- InGaZnO4 in a low-density amorphous state at 5.53 g/cm³, O atom (bonded to 2 In and 1 Ga; 2.93 Å from the defect) at an O vacancy (charge +2; the missing O was bonded to 1 In and 3 Zn; nearest metals Zn at 2.1 Å, In at 2.2 Å, Zn at 2.7 Å, Zn at 2.8 Å and Ga at 3.3 Å): r2SCAN meta-GGA (remark: such values missed their lab check; a learned potential made the glass) quadrupole coupling C_Q of ¹⁷O 5.34 MHz, field-gradient asymmetry η 0.34